DFT results

Compound & Space group & Method & Result \\
\hline
Cs2NaP7 & P1 & r²SCAN & formation energy -0.49 eV/atom \\
Na3Ni2O5 & P2_1/m & r2SCAN+U & volume 10.3 Å³/atom \\
Tl2CuMnFeTe4 & P4222 & r2SCAN+rVV10 & largest atomic moment 4.09 μB; magnetisation 0.00 T; lead of parallel spins over the best other order -263 meV per magnetic atom \\
Be2CaN2 & Pnma & r²SCAN & net magnetic moment 0.00 μB/atom \\
B2KNbO6 & R-3m & HSE06 & calculated band gap 3.80 eV \\
Li3UO4 & I4/mmm & PBE & largest atomic moment 0.80 μB; magnetisation 0.00 T; lead of parallel spins over the best other order -2 meV per magnetic atom \\
LiMgAuGe & F-43m & PBE & density 7.42 g/cm³; energy above competing phases 76 meV/atom; cohesive energy 2.84 eV/atom; states at Fermi level 0.171 per eV per atom \\
MgTeO3 (magnesium tellurite) & P-31m & PBE & volume 21.0 Å³/atom \\